Relaxed structures from a DFT study of the etch step *HfF2 + HF(g) → *HfF2-F + H (on 1 O), where F is shared with Hf (HF splitting its H-F bond; once the site has reacted with 2 HF) on bare amorphous HfO2

They can include metastable forms and reference structures, such as a clean host or a free molecule. Learned potentials proposed many of the starting structures, and made any amorphous part.

A slab (F2H8Hf28O59), relaxed in r2SCAN+rVV10 with the first 49 atoms held:
97
Lattice="11.0452 0 0 -0.3012 10.8186 0 0 0 27.5" pbc="T T F"
H 3.936 6.808 6
O 4.147 7.473 6.655
H 0.503 1.544 7.021
H 2.618 3.776 7.005
O 1.034 0.885 7.479
O 1.971 3.436 7.627
H 6.892 8.544 7.691
O 1.544 9.102 7.869
O 9.528 8.735 8.066
Hf 3.057 7.979 8.209
H 4.377 10.627 8.22
O 2.018 6.307 8.3
O 4.565 9.685 8.312
O 6.901 8.257 8.61
Hf -0.088 9.996 8.559
O 10.165 4.413 8.75
Hf 2.333 1.742 8.914
O 4.261 1.958 8.916
Hf 1.026 4.792 8.981
H 6.879 6.044 8.958
O 9.872 0.572 9.287
O 6.962 5.309 9.578
O 7.571 2.533 9.751
Hf 8.725 8.243 9.782
O 1.72 0.124 9.932
Hf 5.617 9.168 10.042
O 1.548 3.061 10.13
Hf 8.717 4.309 10.109
O 3.958 7.954 10.117
Hf 5.618 2.347 10.356
O 9.403 6.454 10.389
O 10.53 9.066 10.431
O 5.564 0.263 10.567
Hf 8.797 1.012 10.78
O 7.66 9.826 10.836
O 0.983 5.385 10.872
O 5.046 4.194 10.951
O 6.887 7.56 10.973
O 9.74 2.813 11.215
Hf 6.206 5.764 11.69
O 1.466 8.172 11.661
Hf 0.733 10.249 11.7
Hf -0.152 6.857 11.828
Hf 0.517 3.438 11.92
O 7.726 4.499 11.956
O 4.279 2.079 12.061
O 6.846 1.814 12.203
Hf 3.387 7.977 12.179
O 5.192 9.052 12.168
O 9.941 0.168 12.272
O 0.961 1.488 12.326
O 4.183 6.115 12.376
O 2.797 10.231 12.523
Hf 5.153 0.297 12.648
O 10.306 5.044 12.609
Hf 3.98 3.917 12.821
O 9.396 8.08 12.824
Hf 7.378 8.698 12.753
O 2.058 4.067 13.205
O 6.763 6.852 13.421
O 6.696 10.439 13.524
Hf 7.451 3.108 13.62
O 0.432 9.859 13.715
O 5.722 4.345 13.88
O 0.447 6.882 13.883
Hf 10.763 1.051 13.986
O 2.989 8.199 14.176
O 8.836 1.747 14.299
O -0.035 3.13 14.259
O 4.46 0.108 14.553
Hf 10.383 5.104 14.585
O 8.39 4.683 14.714
Hf 2.255 10.14 14.74
O 3.814 2.979 14.832
Hf 10.152 8.591 14.764
O 1.607 1.138 14.931
O 7.926 8.669 14.907
O 6.462 1.935 14.995
Hf 7.901 0.111 15.2
Hf 7.576 6.513 15.214
Hf 1.927 6.906 15.3
Hf 1.821 3.168 15.402
O 9.622 10.492 15.383
O 3.648 5.93 15.496
O 9.576 6.783 15.629
O 0.996 5.106 15.738
Hf 4.852 4.497 15.902
O 1.028 8.616 15.9
Hf 5.111 1.09 16.19
O 6.332 5.737 16.447
O 3.045 10.788 16.728
O 6.292 10.766 16.682
F 0.852 2.575 16.98
F 3.076 3.947 17.004
O 5.291 2.858 17.334
H 2.697 0.052 17.433
H 4.715 2.987 18.096

A slab (F3H9Hf28O59), relaxed in r2SCAN+rVV10 with the first 49 atoms held:
99
Lattice="11.0452 0 0 -0.3012 10.8186 0 0 0 27.5" pbc="T T F"
H 3.936 6.808 6
O 4.147 7.473 6.655
H 0.503 1.544 7.021
H 2.618 3.776 7.005
O 1.034 0.885 7.479
O 1.971 3.436 7.627
H 6.892 8.544 7.691
O 1.544 9.102 7.869
O 9.528 8.735 8.066
Hf 3.057 7.979 8.209
H 4.377 10.627 8.22
O 2.018 6.307 8.3
O 4.565 9.685 8.312
O 6.901 8.257 8.61
Hf -0.088 9.996 8.559
O 10.165 4.413 8.75
Hf 2.333 1.742 8.914
O 4.261 1.958 8.916
Hf 1.026 4.792 8.981
H 6.879 6.044 8.958
O 9.872 0.572 9.287
O 6.962 5.309 9.578
O 7.571 2.533 9.751
Hf 8.725 8.243 9.782
O 1.72 0.124 9.932
Hf 5.617 9.168 10.042
O 1.548 3.061 10.13
Hf 8.717 4.309 10.109
O 3.958 7.954 10.117
Hf 5.618 2.347 10.356
O 9.403 6.454 10.389
O 10.53 9.066 10.431
O 5.564 0.263 10.567
Hf 8.797 1.012 10.78
O 7.66 9.826 10.836
O 0.983 5.385 10.872
O 5.046 4.194 10.951
O 6.887 7.56 10.973
O 9.74 2.813 11.215
Hf 6.206 5.764 11.69
O 1.466 8.172 11.661
Hf 0.733 10.249 11.7
Hf -0.152 6.857 11.828
Hf 0.517 3.438 11.92
O 7.726 4.499 11.956
O 4.279 2.079 12.061
O 6.846 1.814 12.203
Hf 3.387 7.977 12.179
O 5.192 9.052 12.168
O 9.95 0.171 12.268
O 0.971 1.493 12.34
O 4.179 6.113 12.373
O 2.8 10.226 12.518
Hf 5.151 0.297 12.647
O 10.307 5.041 12.607
Hf 3.981 3.923 12.814
O 9.397 8.081 12.823
Hf 7.377 8.697 12.754
O 2.049 4.068 13.219
O 6.758 6.852 13.421
O 6.694 10.438 13.526
Hf 7.441 3.098 13.631
O 0.436 9.868 13.721
O 5.72 4.339 13.872
O 0.448 6.878 13.879
Hf 10.763 1.047 13.99
O 2.988 8.2 14.179
O 8.836 1.739 14.297
O -0.042 3.126 14.267
O 4.452 0.143 14.541
Hf 10.372 5.108 14.582
O 8.382 4.681 14.713
Hf 2.262 10.133 14.749
O 3.801 2.992 14.797
Hf 10.157 8.589 14.768
O 7.924 8.667 14.906
O 1.602 1.148 14.975
O 6.46 1.931 15.024
Hf 7.902 0.104 15.203
Hf 7.568 6.512 15.216
Hf 1.834 3.185 15.342
Hf 1.927 6.898 15.299
O 9.622 10.489 15.385
O 3.649 5.914 15.465
O 9.569 6.779 15.624
O 0.983 5.102 15.735
Hf 4.849 4.48 15.902
O 1.011 8.598 15.894
Hf 5.111 1.045 16.225
O 6.324 5.722 16.442
O 3.1 10.643 16.697
O 6.306 10.737 16.691
F 0.886 2.61 17.039
F 3.04 3.967 16.959
O 5.205 2.829 17.336
H 2.844 0.007 17.466
H 1.838 2.076 18.021
H 4.535 2.891 18.033
F 2.555 1.655 18.528

A slab (F3H9Hf28O59), relaxed in r2SCAN+rVV10 with the first 49 atoms held:
99
Lattice="11.0452 0 0 -0.3012 10.8186 0 0 0 27.5" pbc="T T F"
H 3.936 6.808 6
O 4.147 7.473 6.655
H 0.503 1.544 7.021
H 2.618 3.776 7.005
O 1.034 0.885 7.479
O 1.971 3.436 7.627
H 6.892 8.544 7.691
O 1.544 9.102 7.869
O 9.528 8.735 8.066
Hf 3.057 7.979 8.209
H 4.377 10.627 8.22
O 2.018 6.307 8.3
O 4.565 9.685 8.312
O 6.901 8.257 8.61
Hf -0.088 9.996 8.559
O 10.165 4.413 8.75
Hf 2.333 1.742 8.914
O 4.261 1.958 8.916
Hf 1.026 4.792 8.981
H 6.879 6.044 8.958
O 9.872 0.572 9.287
O 6.962 5.309 9.578
O 7.571 2.533 9.751
Hf 8.725 8.243 9.782
O 1.72 0.124 9.932
Hf 5.617 9.168 10.042
O 1.548 3.061 10.13
Hf 8.717 4.309 10.109
O 3.958 7.954 10.117
Hf 5.618 2.347 10.356
O 9.403 6.454 10.389
O 10.53 9.066 10.431
O 5.564 0.263 10.567
Hf 8.797 1.012 10.78
O 7.66 9.826 10.836
O 0.983 5.385 10.872
O 5.046 4.194 10.951
O 6.887 7.56 10.973
O 9.74 2.813 11.215
Hf 6.206 5.764 11.69
O 1.466 8.172 11.661
Hf 0.733 10.249 11.7
Hf -0.152 6.857 11.828
Hf 0.517 3.438 11.92
O 7.726 4.499 11.956
O 4.279 2.079 12.061
O 6.846 1.814 12.203
Hf 3.387 7.977 12.179
O 5.192 9.052 12.168
O 9.949 0.17 12.27
O 0.983 1.479 12.328
O 4.171 6.112 12.369
O 2.803 10.225 12.531
Hf 5.153 0.297 12.646
O 10.338 5.05 12.647
Hf 4.002 3.922 12.798
O 9.393 8.09 12.816
Hf 7.373 8.706 12.75
O 2.08 4.045 13.218
O 6.724 6.883 13.419
O 6.691 10.45 13.527
Hf 7.458 3.114 13.618
O 0.446 9.871 13.723
O 5.72 4.36 13.859
O 0.432 6.911 13.903
Hf 10.77 1.051 13.982
O -0.016 3.116 14.19
O 3.017 8.198 14.183
O 8.844 1.751 14.292
O 4.457 0.139 14.553
O 8.323 4.761 14.594
Hf 10.348 5.084 14.666
Hf 2.265 10.131 14.745
O 3.847 2.976 14.776
Hf 10.154 8.582 14.753
O 7.932 8.691 14.893
O 1.613 1.149 14.984
O 6.473 1.959 15.019
Hf 7.919 0.112 15.196
Hf 7.559 6.531 15.206
Hf 1.87 3.182 15.261
Hf 1.94 6.912 15.296
O 9.635 10.497 15.384
O 3.655 5.915 15.558
O 9.556 6.801 15.639
O 1.065 5.096 15.677
Hf 4.871 4.479 15.889
O 1.052 8.622 15.908
Hf 5.133 1.078 16.198
O 6.333 5.719 16.441
F 9.848 4.03 16.58
O 3.09 10.727 16.732
O 6.314 10.758 16.683
H 10.667 3.408 16.833
F 0.625 2.691 16.899
F 3.018 3.806 16.946
O 5.274 2.855 17.34
H 2.5 10.679 17.488
H 4.664 2.976 18.076

A slab (F3H9Hf28O59), relaxed in r2SCAN+rVV10 with the first 49 atoms held:
99
Lattice="11.0452 0 0 -0.3012 10.8186 0 0 0 27.5" pbc="T T F"
H 3.936 6.808 6
O 4.147 7.473 6.655
H 0.503 1.544 7.021
H 2.618 3.776 7.005
O 1.034 0.885 7.479
O 1.971 3.436 7.627
H 6.892 8.544 7.691
O 1.544 9.102 7.869
O 9.528 8.735 8.066
Hf 3.057 7.979 8.209
H 4.377 10.627 8.22
O 2.018 6.307 8.3
O 4.565 9.685 8.312
O 6.901 8.257 8.61
Hf -0.088 9.996 8.559
O 10.165 4.413 8.75
Hf 2.333 1.742 8.914
O 4.261 1.958 8.916
Hf 1.026 4.792 8.981
H 6.879 6.044 8.958
O 9.872 0.572 9.287
O 6.962 5.309 9.578
O 7.571 2.533 9.751
Hf 8.725 8.243 9.782
O 1.72 0.124 9.932
Hf 5.617 9.168 10.042
O 1.548 3.061 10.13
Hf 8.717 4.309 10.109
O 3.958 7.954 10.117
Hf 5.618 2.347 10.356
O 9.403 6.454 10.389
O 10.53 9.066 10.431
O 5.564 0.263 10.567
Hf 8.797 1.012 10.78
O 7.66 9.826 10.836
O 0.983 5.385 10.872
O 5.046 4.194 10.951
O 6.887 7.56 10.973
O 9.74 2.813 11.215
Hf 6.206 5.764 11.69
O 1.466 8.172 11.661
Hf 0.733 10.249 11.7
Hf -0.152 6.857 11.828
Hf 0.517 3.438 11.92
O 7.726 4.499 11.956
O 4.279 2.079 12.061
O 6.846 1.814 12.203
Hf 3.387 7.977 12.179
O 5.192 9.052 12.168
O 9.87 0.182 12.3
O 0.924 1.474 12.34
O 4.177 6.086 12.372
O 2.732 10.185 12.55
O 10.304 5.025 12.589
Hf 7.383 8.66 12.719
Hf 5.246 0.361 12.762
Hf 4.007 3.956 12.765
O 9.379 8.047 12.833
O 2.107 3.962 13.253
O 6.725 6.822 13.415
O 6.78 10.388 13.442
Hf 7.343 3.049 13.688
O 0.356 9.838 13.706
O 0.41 6.827 13.878
Hf 10.665 1.027 13.99
O 5.624 4.276 13.957
O 10.941 3.097 14.222
O 2.921 8.091 14.195
O 6.151 1.599 14.535
O 8.731 1.759 14.466
Hf 10.297 5.071 14.566
O 4.094 10.759 14.572
O 8.304 4.677 14.727
Hf 2.198 10.058 14.736
Hf 10.119 8.592 14.784
O 7.875 8.647 14.925
O 1.475 1.104 14.993
Hf 7.802 0.056 15.206
Hf 7.563 6.564 15.209
O 3.787 2.888 15.32
Hf 1.779 3.1 15.325
Hf 1.825 6.84 15.327
O 9.554 10.472 15.393
O 3.442 5.731 15.601
O 9.557 6.765 15.627
O 0.881 5.007 15.745
O 0.934 8.567 15.901
Hf 4.935 4.594 16.046
Hf 4.949 1.148 16.163
O 6.265 5.99 16.481
O 6.541 0.101 16.693
O 6.159 2.96 16.669
O 2.989 10.641 16.661
F 1.552 2.797 17.211
H 2.716 0.01 17.41
H 6.607 2.981 17.519
F 4.123 4.188 17.902
F 4.181 1.893 18.088
H 4.095 2.95 18.095

A slab (F3H9Hf28O59), relaxed in r2SCAN+rVV10 with the first 49 atoms held:
99
Lattice="11.0452 0 0 -0.3012 10.8186 0 0 0 27.5" pbc="T T F"
H 3.936 6.808 6
O 4.147 7.473 6.655
H 0.503 1.544 7.021
H 2.618 3.776 7.005
O 1.034 0.885 7.479
O 1.971 3.436 7.627
H 6.892 8.544 7.691
O 1.544 9.102 7.869
O 9.528 8.735 8.066
Hf 3.057 7.979 8.209
H 4.377 10.627 8.22
O 2.018 6.307 8.3
O 4.565 9.685 8.312
O 6.901 8.257 8.61
Hf -0.088 9.996 8.559
O 10.165 4.413 8.75
Hf 2.333 1.742 8.914
O 4.261 1.958 8.916
Hf 1.026 4.792 8.981
H 6.879 6.044 8.958
O 9.872 0.572 9.287
O 6.962 5.309 9.578
O 7.571 2.533 9.751
Hf 8.725 8.243 9.782
O 1.72 0.124 9.932
Hf 5.617 9.168 10.042
O 1.548 3.061 10.13
Hf 8.717 4.309 10.109
O 3.958 7.954 10.117
Hf 5.618 2.347 10.356
O 9.403 6.454 10.389
O 10.53 9.066 10.431
O 5.564 0.263 10.567
Hf 8.797 1.012 10.78
O 7.66 9.826 10.836
O 0.983 5.385 10.872
O 5.046 4.194 10.951
O 6.887 7.56 10.973
O 9.74 2.813 11.215
Hf 6.206 5.764 11.69
O 1.466 8.172 11.661
Hf 0.733 10.249 11.7
Hf -0.152 6.857 11.828
Hf 0.517 3.438 11.92
O 7.726 4.499 11.956
O 4.279 2.079 12.061
O 6.846 1.814 12.203
Hf 3.387 7.977 12.179
O 5.192 9.052 12.168
O 9.873 0.137 12.312
O 0.921 1.453 12.341
O 4.112 6.112 12.354
O 2.826 10.209 12.544
Hf 5.163 0.299 12.637
O 10.33 5.034 12.616
Hf 7.395 8.733 12.743
Hf 3.946 3.942 12.78
O 9.409 8.044 12.861
O 2.011 4.017 13.18
O 6.771 6.921 13.406
Hf 7.442 3.14 13.648
O 6.63 10.419 13.633
O 5.747 4.517 13.658
O 0.461 9.834 13.704
O 0.538 6.852 13.876
Hf 10.692 1.01 14.002
O 3.081 8.173 14.196
O -0.079 3.063 14.29
O 8.69 1.637 14.408
O 4.378 0.505 14.485
Hf 10.481 5.094 14.588
O 8.462 4.696 14.655
Hf 2.339 10.126 14.705
O 3.763 3.248 14.831
Hf 10.282 8.569 14.799
O 7.989 8.674 14.947
O 1.522 1.056 14.974
Hf 7.723 6.563 15.139
O 6.271 2.613 15.202
Hf 2.053 6.865 15.337
Hf 7.636 10.772 15.305
Hf 1.813 3.024 15.386
O 9.694 10.45 15.445
O 9.698 6.76 15.642
O 1.143 5.039 15.672
Hf 5.158 4.58 15.763
O 3.717 5.886 15.813
O 1.08 8.557 15.897
Hf 4.939 1.405 16.194
O 6.5 5.895 16.409
O 3.343 10.326 16.549
O 6.547 0.302 16.615
F 3.022 1.977 16.869
F 0.755 2.94 17.091
O 5.072 3.277 17.372
H 2.832 10.191 17.352
H 4.313 3.427 17.962
H 1.745 3.636 18.092
F 2.482 4.119 18.467

A slab (F3H9Hf28O59), relaxed in r2SCAN+rVV10 with the first 49 atoms held:
99
Lattice="11.0452 0 0 -0.3012 10.8186 0 0 0 27.5" pbc="T T F"
H 3.936 6.808 6
O 4.147 7.473 6.655
H 0.503 1.544 7.021
H 2.618 3.776 7.005
O 1.034 0.885 7.479
O 1.971 3.436 7.627
H 6.892 8.544 7.691
O 1.544 9.102 7.869
O 9.528 8.735 8.066
Hf 3.057 7.979 8.209
H 4.377 10.627 8.22
O 2.018 6.307 8.3
O 4.565 9.685 8.312
O 6.901 8.257 8.61
Hf -0.088 9.996 8.559
O 10.165 4.413 8.75
Hf 2.333 1.742 8.914
O 4.261 1.958 8.916
Hf 1.026 4.792 8.981
H 6.879 6.044 8.958
O 9.872 0.572 9.287
O 6.962 5.309 9.578
O 7.571 2.533 9.751
Hf 8.725 8.243 9.782
O 1.72 0.124 9.932
Hf 5.617 9.168 10.042
O 1.548 3.061 10.13
Hf 8.717 4.309 10.109
O 3.958 7.954 10.117
Hf 5.618 2.347 10.356
O 9.403 6.454 10.389
O 10.53 9.066 10.431
O 5.564 0.263 10.567
Hf 8.797 1.012 10.78
O 7.66 9.826 10.836
O 0.983 5.385 10.872
O 5.046 4.194 10.951
O 6.887 7.56 10.973
O 9.74 2.813 11.215
Hf 6.206 5.764 11.69
O 1.466 8.172 11.661
Hf 0.733 10.249 11.7
Hf -0.152 6.857 11.828
Hf 0.517 3.438 11.92
O 7.726 4.499 11.956
O 4.279 2.079 12.061
O 6.846 1.814 12.203
Hf 3.387 7.977 12.179
O 5.192 9.052 12.168
O 9.951 0.172 12.268
O 0.97 1.495 12.342
O 4.179 6.113 12.369
O 2.799 10.227 12.518
Hf 5.154 0.298 12.647
O 10.308 5.038 12.611
Hf 3.979 3.923 12.814
O 9.399 8.08 12.824
Hf 7.379 8.697 12.754
O 2.047 4.065 13.219
O 6.759 6.852 13.421
O 6.696 10.438 13.525
Hf 7.442 3.098 13.631
O 0.435 9.869 13.721
O 5.721 4.337 13.871
O 0.451 6.873 13.879
Hf 10.765 1.047 13.993
O 2.986 8.204 14.177
O 8.837 1.741 14.293
O -0.04 3.125 14.287
O 4.449 0.155 14.539
Hf 10.373 5.106 14.586
O 8.382 4.682 14.715
Hf 2.265 10.134 14.743
O 3.801 2.991 14.802
Hf 10.158 8.591 14.771
O 7.923 8.668 14.907
O 1.602 1.147 14.98
O 6.463 1.926 15.021
Hf 7.899 0.108 15.203
Hf 7.57 6.517 15.216
Hf 1.926 6.896 15.296
Hf 1.839 3.185 15.353
O 3.65 5.913 15.43
O 9.62 10.491 15.387
O 9.572 6.781 15.625
O 0.982 5.1 15.744
Hf 4.853 4.489 15.897
O 1.008 8.597 15.893
Hf 5.107 1.051 16.229
O 6.321 5.739 16.443
O 3.113 10.617 16.69
O 6.304 10.743 16.692
F 3.06 4.001 16.962
F 0.966 2.593 17.082
O 5.22 2.84 17.327
H 2.567 10.764 17.473
H 1.973 2.105 18.032
H 4.547 2.89 18.023
F 2.723 1.71 18.514

A slab (F2H8Hf28O59), relaxed in r2SCAN+rVV10 with the first 49 atoms held:
97
Lattice="11.0452 0 0 -0.3012 10.8186 0 0 0 27.5" pbc="T T F"
H 3.936 6.808 6
O 4.147 7.473 6.655
H 0.503 1.544 7.021
H 2.618 3.776 7.005
O 1.034 0.885 7.479
O 1.971 3.436 7.627
H 6.892 8.544 7.691
O 1.544 9.102 7.869
O 9.528 8.735 8.066
Hf 3.057 7.979 8.209
H 4.377 10.627 8.22
O 2.018 6.307 8.3
O 4.565 9.685 8.312
O 6.901 8.257 8.61
Hf -0.088 9.996 8.559
O 10.165 4.413 8.75
Hf 2.333 1.742 8.914
O 4.261 1.958 8.916
Hf 1.026 4.792 8.981
H 6.879 6.044 8.958
O 9.872 0.572 9.287
O 6.962 5.309 9.578
O 7.571 2.533 9.751
Hf 8.725 8.243 9.782
O 1.72 0.124 9.932
Hf 5.617 9.168 10.042
O 1.548 3.061 10.13
Hf 8.717 4.309 10.109
O 3.958 7.954 10.117
Hf 5.618 2.347 10.356
O 9.403 6.454 10.389
O 10.53 9.066 10.431
O 5.564 0.263 10.567
Hf 8.797 1.012 10.78
O 7.66 9.826 10.836
O 0.983 5.385 10.872
O 5.046 4.194 10.951
O 6.887 7.56 10.973
O 9.74 2.813 11.215
Hf 6.206 5.764 11.69
O 1.466 8.172 11.661
Hf 0.733 10.249 11.7
Hf -0.152 6.857 11.828
Hf 0.517 3.438 11.92
O 7.726 4.499 11.956
O 4.279 2.079 12.061
O 6.846 1.814 12.203
Hf 3.387 7.977 12.179
O 5.192 9.052 12.168
O 9.866 0.139 12.32
O 0.921 1.444 12.324
O 4.115 6.114 12.356
O 2.825 10.203 12.543
Hf 5.167 0.297 12.634
O 10.32 5.045 12.61
Hf 7.398 8.737 12.742
Hf 3.948 3.934 12.785
O 9.409 8.048 12.866
O 2.021 4.035 13.176
O 6.775 6.926 13.404
Hf 7.448 3.139 13.645
O 6.635 10.424 13.63
O 5.746 4.531 13.66
O 0.461 9.83 13.706
O 0.537 6.845 13.876
Hf 10.697 1.014 14
O -0.08 3.073 14.203
O 3.093 8.165 14.205
O 8.694 1.644 14.41
O 4.389 0.475 14.484
Hf 10.471 5.088 14.583
O 8.455 4.701 14.66
Hf 2.335 10.125 14.7
O 3.773 3.224 14.848
Hf 10.274 8.574 14.799
O 1.556 1.061 14.937
O 7.983 8.682 14.952
Hf 7.72 6.573 15.138
O 6.268 2.609 15.178
Hf 2.046 6.861 15.328
Hf 7.626 10.789 15.307
Hf 1.775 3.027 15.403
O 9.691 10.454 15.443
O 9.695 6.765 15.639
Hf 5.162 4.585 15.743
O 1.124 5.038 15.691
O 3.691 5.857 15.863
O 1.084 8.55 15.897
Hf 4.901 1.429 16.174
O 6.481 5.918 16.401
O 6.509 0.321 16.594
O 3.273 10.433 16.579
F 0.497 2.771 16.86
F 2.998 2.132 16.953
O 5.176 3.281 17.371
H 2.71 10.373 17.357
H 4.505 3.409 18.05

A slab (F2H8Hf28O59), relaxed in r2SCAN+rVV10 with the first 49 atoms held:
97
Lattice="11.0452 0 0 -0.3012 10.8186 0 0 0 27.5" pbc="T T F"
H 3.936 6.808 6
O 4.147 7.473 6.655
H 0.503 1.544 7.021
H 2.618 3.776 7.005
O 1.034 0.885 7.479
O 1.971 3.436 7.627
H 6.892 8.544 7.691
O 1.544 9.102 7.869
O 9.528 8.735 8.066
Hf 3.057 7.979 8.209
H 4.377 10.627 8.22
O 2.018 6.307 8.3
O 4.565 9.685 8.312
O 6.901 8.257 8.61
Hf -0.088 9.996 8.559
O 10.165 4.413 8.75
Hf 2.333 1.742 8.914
O 4.261 1.958 8.916
Hf 1.026 4.792 8.981
H 6.879 6.044 8.958
O 9.872 0.572 9.287
O 6.962 5.309 9.578
O 7.571 2.533 9.751
Hf 8.725 8.243 9.782
O 1.72 0.124 9.932
Hf 5.617 9.168 10.042
O 1.548 3.061 10.13
Hf 8.717 4.309 10.109
O 3.958 7.954 10.117
Hf 5.618 2.347 10.356
O 9.403 6.454 10.389
O 10.53 9.066 10.431
O 5.564 0.263 10.567
Hf 8.797 1.012 10.78
O 7.66 9.826 10.836
O 0.983 5.385 10.872
O 5.046 4.194 10.951
O 6.887 7.56 10.973
O 9.74 2.813 11.215
Hf 6.206 5.764 11.69
O 1.466 8.172 11.661
Hf 0.733 10.249 11.7
Hf -0.152 6.857 11.828
Hf 0.517 3.438 11.92
O 7.726 4.499 11.956
O 4.279 2.079 12.061
O 6.846 1.814 12.203
Hf 3.387 7.977 12.179
O 5.192 9.052 12.168
O 9.864 0.137 12.304
O 0.908 1.44 12.331
O 4.21 6.131 12.259
O 10.319 5.036 12.616
O 2.775 10.185 12.552
Hf 5.166 0.324 12.664
Hf 7.392 8.718 12.745
Hf 4.007 4.01 12.82
O 9.41 8.048 12.861
O 2.082 3.788 13.131
O 6.761 6.868 13.401
O 6.68 10.427 13.539
Hf 7.449 3.108 13.621
O 0.419 9.848 13.723
O 5.749 4.368 13.896
O 0.499 6.815 13.916
Hf 10.696 1.014 13.986
O -0.08 3.104 14.238
O 3.067 8.13 14.243
O 8.808 1.749 14.381
O 4.415 0.115 14.548
Hf 10.381 5.11 14.599
O 3.361 5.381 14.557
O 8.38 4.694 14.741
Hf 10.189 8.581 14.801
Hf 2.249 10.059 14.753
O 6.399 1.878 14.854
O 7.9 8.658 14.922
O 1.497 1.111 15.028
O 3.882 2.905 14.981
Hf 7.818 0.137 15.239
Hf 1.854 3.106 15.18
Hf 7.589 6.567 15.175
Hf 2.03 6.767 15.351
O 9.577 10.469 15.402
O 9.588 6.78 15.65
Hf 4.738 4.747 15.811
O 0.978 4.98 15.768
O 1.05 8.547 15.861
Hf 4.962 1.27 16.116
O 6.188 5.961 16.347
O 6.512 0.189 16.728
O 3.033 10.766 16.694
F 3.407 6.111 16.884
F 2.231 2.937 17.096
O 5.146 3.165 17.196
H 2.7 0.093 17.402
H 5.741 3.31 17.938
